Simulation summary

## ordered Si0.5Ge0.5O2 (C2221)
HSE06 results
remark: doubtful: it includes the strain energy of another functional's geometry
energy of mixing from SiO2 and GeO2 in the P41212 structure: 10.73 meV/atom